DFT results

NbHfS₄ (space group P2/m) was studied in optB88-vdW (remark: doubtful: it includes the strain energy of another functional's geometry), where its formation enthalpy equals -1.47 eV/atom.
Within SCAN, a sheet of MoSSe (space group P-3m1) (1 layer) (remark: doubtful: it includes the strain energy of another functional's geometry) is found to have a formation enthalpy of -0.80 eV/atom.
ZrGeSi4N8 (space group C2/m) was studied in DFT (PBEsol), where its formation enthalpy equals -0.81 eV/atom.
B2 FeCo (space group Pm3̄m) was studied in DFT (PBE), where its formation enthalpy equals -0.07 eV/atom.
Within DFT (PBEsol), Ba₆BiAgN₂ (space group P6̄m2) (remark: doubtful) is found to have a formation enthalpy of -0.63 eV/atom.
ordered PbS₀.₇₅Se₀.₂₅ (space group Pmmm) was studied in SevenNet-0 (machine-learned potential), where its formation enthalpy equals -0.55 eV/atom.
A free-standing 2D crystal of 4H-tin disulfide (1 layer) was studied in PET-MAD-S 1.6+D3(BJ) (machine-learned potential), where its formation enthalpy equals -0.53 eV/atom.
Within r²SCAN+D3(BJ), Cd₂HgS₂Se (space group P3m1) (remark: doubtful: it includes the strain energy of another functional's geometry) is found to have a formation enthalpy of -0.60 eV/atom.